Computed values

When the reaction SiH3* → SiH2* + H* (decomposition of an adsorbed fragment; the group's H moves to a surface Ga atom that is three or more bonds from its site, and its Si atom bonds to a surface N atom that is two bonds from its site) at two bonded surface atoms (Ga-H and N-SiH3) on otherwise bare GaN(10-10) (slab model with a 1.32 nm² lateral cell) is calculated with transition-state theory on ωB97M-V//r2SCAN+rVV10 (remark: r2SCAN+rVV10 missed its lab check on barriers), the log10(k/s⁻¹) at 700 °C is 5.3, the log10(k/s⁻¹) at 900 °C is 6.5 and the log10(k/s⁻¹) at 1100 °C is 7.4.
We ran r2SCAN+rVV10 on the ligand transfer F* + SiBr(CH3)3 → Br* + SiF(CH3)3, which hands Br to a top Zn atom (originally bonded to 4 F and 1 O) on surface-fluorinated wurtzite ZnO(10-10), θ(F) = 11.9 nm⁻² (periodic surface cell, 1.34 nm² in area) (remark: the surface is metastable, as it has a lower form) and found that its ΔE_ZPE for the barrier measured from the adsorbed state is -0.02 eV, its ZPE correction to ETS (referenced to separated reactants) is -0.01 eV, its ΔZPE of adsorption before reaction is 0 eV and its difference in zero-point vibrational energy between the separated products and the separated reactants is 0.01 eV.
We ran harmonic transition-state theory on rev-vdW-DF2 on the reaction HCOOH* → COOH* + H* on Ru(0001) precovered with 2.9 TMM per nm² (1.02 nm² cell, tmm: trimethylenemethane) (remark: this method missed its lab check on clean surfaces' barriers; the barrier may be far too high, as the top wasn't joined to the reactant; no saddle, as the path falls straight to the products) and found that its log10 of the rate constant of the forward reaction in s⁻¹ at 200 °C is 8.2, its log10 of the rate constant of the forward reaction in s⁻¹ at 300 °C is 9.1, its log10 of the rate constant of the forward reaction in s⁻¹ at 400 °C is 9.7 and its log10(k_rev/s⁻¹) at 300 °C, per site at unit coverages is 4.1.
We ran harmonic transition-state theory on optB88-vdW//rev-vdW-DF2 on SiHCl₂* dissociation to SiHCl* and Cl* on C54-phase TiSi₂(131) with mixed Si/Ti termination (indexed with a < b < c) (remark: the same calculation in rev-vdW-DF2 missed its lab check on barriers; no saddle, as the path falls straight to the products) and found that its log10 of the rate constant of the forward reaction in s⁻¹ at 200 °C is 12.4, its log10 of the rate constant of the forward reaction in s⁻¹ at 300 °C is 12.4, its log10 of the rate constant of the forward reaction in s⁻¹ at 400 °C is 12.3 and its log10(k_rev/s⁻¹) at 300 °C, per site at unit coverages is 4.3.
We ran r2SCAN ΔSCF on the Y(Zr)-Y(Hf) associate in ordered Hf₀.₅Zr₀.₅O₂ [Pc, monoclinic] (polar orthorhombic phase, Hf and Zr in alternate (001) planes, charge 0, atom: Y with 7 O at 2.17 to 2.38 Å, part of the defect) (remark: such values missed their lab check, which had only other elements) and found that its Y 3d core-level binding energy shift relative to substitutional Y on the Hf site in charge state -1 is 0.18 eV, its initial-state Y 3d binding-energy shift with respect to the Y_Hf defect with charge -1 is 0.17 eV and its final-state contribution to the Y 3d core-level shift relative to Y on the Hf site in charge state -1 is 0.01 eV.
When low-k OSG hydrolysis in water with NH₃ assisting (cluster Si(CH₃)₂(OH)-OSi(OH)₃, Si-O bond broken) (3 additional explicit water molecules, 1 M etchant, associative mechanism) is calculated with ωB97M-V/SMD//B3LYP-D4 (remark: this method missed its lab check), the gas-phase electronic contribution to the activation free energy at 25 °C is -2.6 kJ/mol, the implicit-solvent correction to the activation free energy at 25 °C is 1.8 kJ/mol, the ΔZPVE term in ΔG‡ (25 °C) is 22.4 kJ/mol, the ΔH_therm contribution to ΔG‡(25 °C) is -8.0 kJ/mol and the -TΔS term in the Gibbs free energy barrier at 25 °C is 74.1 kJ/mol.
When N(O) in cubic yttrium oxide [Ia-3, cubic] (spin magnetic moments of 2 and 1 μB in charge states +3 and +2, respectively) is calculated with HSE (remark: it has rearranged away from the named sites; one charge is never the lowest (negative U); such energies were too low in their lab check), the vertical emission energy for radiative electron capture at charge state +3 is 3.14 eV.
We ran rev-vdW-DF2 on SiH₃N(CH₃)₂ on Ni-terminated δ-Ni₂Si(100) (b < a < c setting) with 13.4 Si nm⁻² preadsorbed (slab area 1.05 × 10⁻¹⁴ cm² per cell) (remark: the surface itself rearranges) and found that its q_ads (Bader) is -0.05 e, its adsorption-induced work function change is -1.27 eV and its wavenumber of the stiffest harmonic adsorbate mode is 3039 cm⁻¹.
When the Hf(La)-Al(La) associate in hexagonal lanthanum oxide [P-3m1, trigonal] (charge -1, C1 symmetry, local vibrational mode: the highest of 4 found about its light atoms, mainly a stretch of O-Al) is calculated with r²SCAN (remark: its lab check passed, but had no case like this), the harmonic frequency ω is 732 cm⁻¹ and the ¹⁸O-labelled mode wavenumber in the harmonic approximation (label replacing one ¹⁶O at 1.77 Å from the Al of the defect) is 711 cm⁻¹.
When a surface Ga atom (bonded to 5 O; 1.7 Å below the adsorbate-free surface's top heavy atom) beside reacted AlEt3 (split into C4H10Al (on Ga and O) and C2H5 (on Ga)) on β-Ga₂O₃ (010) surface without adsorbates (coverage = 0.73/nm2) is calculated with r2SCAN ΔSCF on r2SCAN+rVV10 geometries (remark: its lab check passed, but had no case like this; the surface is metastable, as it has a lower form; other products may be lower), the EB(Ga 2p3/2) − EB(substrate Ga 2p3/2) is 0.43 eV, the initial-state contribution to the substrate-referenced gallium 2p3/2 binding-energy shift is 0.48 eV and the Ga 2p3/2 core-level shift from the substrate line (final-state part only) is -0.05 eV.
We ran r2SCAN+rVV10 on Y/Cl co-doped ZrO₂ (antipolar o-phase, Pbca, 3.12% Y on cation sites, 1.56% Cl on anion sites) (zero external stress, random alloy modelled by one Zr₃₁YO₆₃Cl SQS) and found that its Cl effective coordination number is 3.2 and its mean bond distance of Cl to its bonded neighbours is 2.499 angstrom.
When the gas-phase protolysis Sc(MeCp)3 + CH3OH → Sc(CH3O)(MeCp)2 + MeCpH (MeCpH: 1-methylcyclopentadiene) is calculated with r2SCAN-D4//ωB97X-D3(BJ) (remark: the same calculation in ωB97M-V missed its lab check on activation energies), the enthalpy barrier at 298 K with respect to the free reactants on the singlet potential energy surface is -48.7 kJ/mol.